{"compound": "rhombohedral HfNbBN", "space_group": "R3m, #160", "method": "GAM", "mean density of states in a window of roughly ±0.2 eV centred on EF [states/eV per atom]": 0.368, "Fermi velocity averaged over the Fermi surface [10⁵ m/s]": 5.573}
{"compound": "orthorhombic Hf3N2O3", "space_group": "Cmcm, #63", "method": "HSE06 hybrid DFT", "computed Eg^dir [eV]": 4.736}